Crystal; Case; Theory; Remark; Lower limit of log10 of the uptake rate on Cu(111) over that on SiOCH (150 °C); Lower limit of log10 of the uptake rate on Cu(111) over that on SiOCH (250 °C); Lower limit of log10 of the uptake rate on Cu(111) over that on SiOCH (350 °C); Upper limit of log10 of the uptake rate on Cu(111) over that on SiOCH (150 °C); Upper limit of log10 of the uptake rate on Cu(111) over that on SiOCH (250 °C); Upper limit of log10 of the uptake rate on Cu(111) over that on SiOCH (350 °C)
bare Cu(111) surface versus a methylated amorphous SiO₂ surface used to model SiOCH, with 2.8 Si-CH₃ and 1.4 OH per nm²; initial uptake of Co(CO)3(NO) with no inhibitor, p_precursor = 10 Pa; transition-state theory on rev-vdW-DF2//r2SCAN+rVV10 (no better than guessing on published processes); "this method missed its lab check on sticking probabilities; first steps on ideal surfaces, not a film's selectivity; one patch of a glass that a learned potential made; the limits are for a further step that takes 1 s or no time; the slab may have a lower form; this approach missed its lab check on selectivity"; 12.8; 7.8; 4.6; 16.5; 13.4; 11.2